Computed values

crystal & symmetry & system & method & result \\
\hline
cubic KNaCdSn & F4̄3m & - & r²SCAN & density of states within about 0.2 eV of the Fermi energy 0.076 states/eV per atom \\
Mo3Sn & P4/mmm & on the lattice of Ta3Sn & r²SCAN & density of states within about 0.2 eV of the Fermi energy 1.023 states/eV per atom; average band velocity magnitude at E_F 3.596 10⁵ m/s; direction-averaged Drude plasma frequency 4.997 eV; in-plane Drude plasma frequency 5.078 eV; ω_p ∥ c 4.832 eV; direction-averaged resistivity scaling figure of merit (ρ_0λ) 8.588 10⁻¹⁶ Ω m² \\
Nb2C & P-3m1 & +2.4% biaxial strain in the (10-10) plane & HISS & density of states within about 0.2 eV of the Fermi energy 0.192 states/eV per atom; average band velocity magnitude at E_F 4.264 10⁵ m/s; E(ε) − E(0) 20.49 meV/atom; ⟨σ_∥⟩ (tension positive) 10.76 GPa \\
AlB2-type ZrB2 & P6/mmm & +2.25% shear strain between [11-20] and [1-100] & HSE12+SOC & density of states within about 0.2 eV of the Fermi energy 0.077 states/eV per atom; E(ε) − E(0) 4.588 meV/atom; shear stress τ 6.478 GPa \\
cubic ZrRh₂Zn & Fm3̄m & on the lattice of TiRh2Zn & HSE & density of states within about 0.2 eV of the Fermi energy 0.112 states/eV per atom \\
Hf2Ge & I4/mcm & +3% shear strain between [001] and [110] & TASK & density of states within about 0.2 eV of the Fermi energy 0.276 states/eV per atom \\
cubic Nb₆InBi & Pm3̄ & - & vdW-DF3-opt1 & density of states within about 0.2 eV of the Fermi energy 1.340 states/eV per atom \\
V2Pt & Fmmm & - & rev-vdW-DF2 & density of states within about 0.2 eV of the Fermi energy 1.212 states/eV per atom; average band velocity magnitude at E_F 2.781 10⁵ m/s \\
CaCo2SiSb & I4mm & - & rMS-RPBEl & density of states within about 0.2 eV of the Fermi energy 0.506 states/eV per atom \\
orthorhombic NiAg₅ & Cmmm & +1.5% biaxial strain in the (001) plane, other dimensions held & GGA-PBEsol & density of states within about 0.2 eV of the Fermi energy 0.395 states/eV per atom; E(ε) − E(0) 5.634 meV/atom; ⟨σ_∥⟩ (tension positive) 3.690 GPa \\
monoclinic NbWSe₄ & P2/m & on the lattice of NbWS4 & DFT-LDA & density of states within about 0.2 eV of the Fermi energy 0.525 states/eV per atom \\
tetragonal TiNbMoSi & P4mm & - & GGA-PBEsol & density of states within about 0.2 eV of the Fermi energy 0.783 states/eV per atom; average band velocity magnitude at E_F 3.295 10⁵ m/s; G_H 86.29 GPa; Young's modulus E in the Hill approximation 225.3 GPa; elastic stiffness coefficient c11 278.7 GPa; elastic stiffness coefficient c12 162.0 GPa \\